First-principles data

* α-cristobalite SiO2(101) with 4.9 single silanols per nm², N atom (in C6H20HfN3O3Sn; bonded to 2 C, Sn and Hf) of the adsorbed product of the step Hf-O-H* + Sn(NMe2)4 → Hf-O-Sn(NMe2)3* + HNMe2 (earlier: HfCl4 binds at O-H and loses Cl as HCl, then H2O replaces the grafted group's Cl with OH, releasing HCl (three times)), coverage 0.61 per nm²: r2SCAN on r2SCAN+rVV10 geometries (remark: the product may have lower forms) Bader atomic charge q(N) in the electronic ground state -1.27 e, Bader charge of N with the core hole (hole charge included) -1.20 e, extra electrons in the adsorbate's Bader volumes with the core hole relative to the ground state (overestimate of charge transfer) 0.12
* amorphous Si3N4 with 4.3 F and 4.3 NH per nm², surface N atom (bonded to H and 2 Si; donating an H bond to O; 2.5 Å below the adsorbate-free surface's top heavy atom) beside reacted H2O (split into OH (on Si) and H (on N)), coverage 0.86 per nm²: r2SCAN on r2SCAN+rVV10 geometries (remark: one small patch, and a learned potential made the glass; the surface is metastable, as it has a lower form; other products may be lower) Bader atomic charge q(N) in the electronic ground state -2.01 e, Bader charge of N with the core hole (hole charge included) -1.59 e
* AlN, As-on-Al substitution, charge 0: r²SCAN average Bader charge of 3 N atoms 1.9 Å from the defect center -2.06 e, N Bader charge (one atom, 2.7 Å from the defect center) -2.34 e, average Bader charge of 6 Al atoms 3.1 Å from the defect center 2.40 e, average Bader charge of 5 Al atoms 3.2 Å from the defect center 2.40 e, Al Bader charge (one atom, 4.7 Å from the defect center) 2.42 e, average Bader charge of 3 N atoms 4.9 Å from the defect center -2.39 e